Computed values

At the optPBE-vdW level, In₃BP₂Sb₂ (space group Pmm2) shows a ΔE_f of 0.15 eV atom⁻¹. At the HSE06 level, Ta6AgAu3 (space group Amm2) shows a DOS near E_F (about ±0.2 eV) of 0.459 states/eV per atom. According to SevenNet-0 (machine-learned potential), NiIn₂ (space group Fm-3m) has a ΔE_f of -0.15 eV atom⁻¹. At the r2SCAN+D4 level, Mg₆Al₂N (space group Fm-3m) shows a volume of 17.9 Å^3/atom. At the r2SCAN+rVV10 level, Sn₄S₃O₃ (space group Cm) shows a ΔE_f of -0.99 eV atom⁻¹. At the PBEsol level, V₈NiPd₂Pt (space group C2/m) shows a bulk modulus of 221 GPa. At the r2SCAN+D3(BJ) level, ScSbSeTe₂ (space group C2/m) shows an average electron effective mass of 0.55 m_e. According to MACE-MPA-0 (machine-learned potential), NiCuAg3 (space group Cm) (at 8 GPa) has a min. optical phonon freq. at Γ (imag. as negative) of 107.5 cm^-1. At the r2SCAN level, Cs₂TlInTe₂ (space group Pm) shows a ΔE_f of -0.78 eV atom⁻¹. At the WC level, Ba2SrSc (space group F-43m) shows a calculated E_g of 0.00 eV. At the HISS level, InVO₄ (indium orthovanadate) (space group I4₁/a) shows a calculated E_g of 4.01 eV. At the PBEsol level, Ca₂HgZnS₄ (space group R3m) shows a volume of 25.9 Å^3/atom. At the HISS level, ZrNi₂Si₂ (space group I4/mmm) (+2.4% (001) biaxial strain) shows a calculated E_g of 0.00 eV. According to PBEsol, CdHgZnSe3 (space group Cm) has a bulk modulus of 55 GPa. According to DD-r2SCANH, Na₂LaBiS₄ (space group P2/m) (+1.5% [100] uniaxial strain, lateral dimensions fixed) has a calculated smallest valence-to-conduction band gap at the same k-point of 3.304 eV. At the r2SCAN level, Cd2HgZnSe4 (space group Cm) (+0.8% biaxial strain in the (001) plane) shows an E_strain of 0.683 meV per atom and an average of the two in-plane principal stresses (tension taken as positive) of 0.498 GPa. At the MACE-MPA-0 (machine-learned potential) level, ZrTiNb₂N₄ (space group Pmm2) shows a bulk modulus of 287 GPa. According to r2SCAN, SrIn2S4 (space group I422) has a ρ of 4.021 g/cc, a mean nearest-neighbor separation of 2.588 Å, an a-axis lattice constant of 7.531 Å, a cell parameter along the c axis of 6.488 Å and a ⟨d_NN⟩ (In site, 4-fold coordination) of 2.484 Å. At the r2SCAN level, LuHfGe4 (space group Pm) shows a DOS near E_F (about ±0.2 eV) of 0.267 states/eV per atom. At the evGW0@r2SCAN level, Ca₃STe₂ (space group P-3m1) (lattice parameters set to Sr₃STe₂ values) shows a calculated smallest valence-to-conduction band gap at the same k-point of 3.573 eV. According to PBEsol, Ta₅Rh (space group Cmmm) has a DOS near E_F (about ±0.2 eV) of 0.744 states/eV per atom, a VRH shear modulus G of 73.10 GPa, a Hill Young's modulus E_H of 198.0 GPa, a Drude ħω_p (rms average over x, y and z) of 5.669 eV, a ⟨ρλ⟩ (orientational average) of 8.977 10⁻¹⁶ Ω m² and a ν_H of 0.354. According to HSE06, Ti₆InSn (space group P-6m2) has a DOS near E_F (about ±0.2 eV) of 0.511 states/eV per atom. In the lab, KNbO3 (perovskite, Amm2) shows a = 4.007 Å (on the paper's own axes). In the lab, unstrained KNbO3 (Amm2) shows a density of 4.59 g/cm³ (298 K). According to r2SCAN, KNbO₃ (potassium metaniobate) (space group Amm2) (-1.2% (001) biaxial strain) has an a-axis lattice constant of 3.918 Å, a length of lattice vector b of 5.647 Å, a cell parameter along the c axis of 5.790 Å, a ρ of 4.667 g/cc, a mean nearest-neighbor separation of 2.066 Å and a shortest center-to-vertex distance in the K coordination polyhedron of 2.746 Å. Experimentally, CaHfO3 (Pnma) has a formation enthalpy of -425.1 kcal/mol (298 K). At the LDA level, CaHfO3 (space group Cmcm) shows a ΔE_f of -3.77 eV atom⁻¹.